Computed values

| crystal | space group | system | theory | remark | result |
|---|---|---|---|---|---|
| MgGeP2 | I-42d | Rh substituting for Ge, 1 in 8 | vdW-DF-C09 | doubtful: the moment doesn't fit the electron count, so bands are partly filled on this k-mesh | total spin magnetic moment of the cell 0.850 μ_B; maximum atom-resolved spin moment 0.274 μ_B |
| ZnGa2SnN4 | Pmm2 | neutral N interstitial, 32-atom cell | PBEsol | - | total spin magnetic moment of the cell 1.012 μ_B; maximum atom-resolved spin moment 0.206 μ_B |
| NaYPO4F | C2/m | Hf substituting for Y, 1 in 4 | vdW-DF-cx | - | total spin magnetic moment of the cell 1 μ_B |
| orthorhombic AgCNS | - | selenium dopant on a silver site (Se_{Ag}), substituted fraction x = 1/8 | r2SCAN | - | total spin magnetic moment of the cell 1 μ_B |
| paratellurite (tellurium dioxide) | - | phosphorus dopant on a tellurium site (P_{Te}), substituted fraction x = 1/8 | r2SCAN+rVV10 | - | total spin magnetic moment of the cell 1 μ_B; maximum atom-resolved spin moment 0.061 μ_B |
| davemaoite (calcium metasilicate) | Pm-3m, #221 | cobalt dopant on a calcium site (Co_{Ca}), substituted fraction x = 1/7 | PBEsol | - | total spin magnetic moment of the cell 3 μ_B; maximum atom-resolved spin moment 2.584 μ_B |
| Cd3ZnS4 | R3m, #160 | neutral interstitial zinc (Zn_{i}), supercell size: 32 atoms | r2SCAN+rVV10 | - | total spin magnetic moment of the cell 0.000 μ_B; maximum atom-resolved spin moment 0.000 μ_B |
| Ba2RuInO6 | Fm-3m, #225 | chlorine dopant on an oxygen site (Cl_{O}), substituted fraction x = 1/18 | PBEsol | not the ground state | total spin magnetic moment of the cell 8 μ_B; maximum atom-resolved spin moment 1.504 μ_B |